Crystal; Symmetry; Case; Functional; Defect formation energy [eV]
monoclinic MnCoNi6; C2/m; neutral H interstitial (H_i), 32-site supercell, all Δμ = 0 relative to the elemental phases; PBEsol; -0.13